| Crystal | Space group | Method | Bulk modulus [GPa] |
|---|---|---|---|
| Ti4C2PS | P-6m2 | SevenNet-l3i5 (machine-learned potential) | 172 |
| HfMo2TiN2 | Pm | PBEsol | 262 |
| Na2HgSiSeTe3 | Cm | PBEsol | 23 |
| BeAg2PbTe4 | I-42m | PBEsol | 47 |
| AgAl2AsSe2 | I-4m2 | optB88-vdW | 57 |
| Si2GeP4 | Imma | HSE06 | 108 |
| YNiGa | P-6m2 | PBEsol | 98 |
| CaLaYAg | P4mm | PBEsol | 34 |
| Cu2CdGeS2Te2 | Fmm2 | PBEsol | 63 |
| ordered Nb0.5Ta0.5Mo2 | Cmm2 | PBEsol | 251 |
| Sr6ZrSe8 | Fm-3m | PBEsol | 41 |
| ordered Cs0.5K0.25Rb0.25CaSb | I4mm | PBEsol | 19 |